DFT results

r2SCAN+rVV10 run on film of HgIn(01-12) (R-3m) on MgB₇(001) (Imma) (remark: this method failed a lab check: work of separation) finished: W_sep = 1.77 J/m2
r2SCAN+rVV10 run on film of LaCd(110) (Pm-3m) on Pb₂ZrTiO₆(110) (I4mm) [perovskite (100)] (remark: this method failed a lab check: work of separation) finished: W_sep = 1.98 J/m2
r²SCAN run on NbSi₂–InGaAs₂(110) interface finished: interface energy E_int = 1.50 J/m2
r2SCAN+rVV10 with dielectric-dependent hybrid r2SCAN band edges run on InP(100) (F-43m)/CdS(100) (F-43m) interface, lattice match 2 (remark: this method missed its lab check) finished: barrier height for electrons going from the substrate to the film = -0.22 eV; vs expt.: the interface of CdS with InP: conduction band offset 0.56 eV (InP's edge is the higher)